Computed values

Within r²SCAN, a regular O atom (as a self-trapping site) near the interface of amorphous HfO2 on amorphous SiO2 (0.3 Å into the amorphous HfO2 from interface 1, at a site bonded to 1 Hf + 1 Si) (remark: one site in one model; shallow levels aren't counted) is found to have a stable charge state q for any E_F in the a-HfO2 gap of 0.00 e.